At the r2SCAN+rVV10 level, L12 TaCo3 (Pm-3m) shows a density of states within about 0.4 eV of the Fermi level of 0.789 states/eV per atom.
According to N12, Ga2Al5Sb7 (R3m) has a calculated widest gap near the Fermi level of 0.566 eV and a calculated gap between filled and empty levels of 0.566 eV.
According to DFT (LDA), Si substituting for P (site 1 of 6) in In2GaP3 (Cm) (5.56% Si) has a calculated widest gap near the Fermi level of 0.713 eV and a calculated gap between filled and empty levels of 0.000 eV.
According to MACE-MPA-0 (machine-learned potential), a neutral C_i center in C3 Hf2 Ta2 (P-1) (35-atom cell, chemical potentials of the pure elements) has a formation energy of -1.3 eV.
According to r2SCAN+D3(BJ), a neutral S-on-Mo antisite in WMo2S6 (Cm) (36-atom cell) has a mean outward shift of the defect site's first shell of neighbours of 0.055 Å and a largest shift of a host atom of 0.086 Å.
At the r2SCAN+rVV10 level, Fe4Pd2Pt3 (Fmm2) (remark: doubtful: it includes the strain energy of another functional's geometry) shows an energy of mixing from Fe4Pd5 and Fe4Pt5 in the I4/mmm structure of -11.03 meV/atom.
According to DFT-PBEsol, the (001) Cd1 Fr1 I3 surface (C2/m) (film thickness 6.1 Å) has a surface energy of 0.0 J/m2.
At the PBEsol+D3(BJ) level, the (100) H1 K1 Se3 surface (P-1) (film thickness 12.6 Å) shows an electron affinity of 3.8 eV.